Computed values

rev-vdW-DF2 run on TS for O penetration into the Si/Ti-terminated Ti5Si3(0001) surface, weakest-bound O_ads of 2 per cell (4.2 atoms nm⁻²), between its minimum-energy sites on the surface and in the first 2.15 Å below, coadsorbates staying on the surface (remark: the saddle leads to a state with another adatom moved) finished: lower transverse-mode frequency of oxygen in the rigid-lattice approximation = 370 1/cm, vibrational wavenumber of O in the frozen host (upper of two modes normal to the path) = 753 1/cm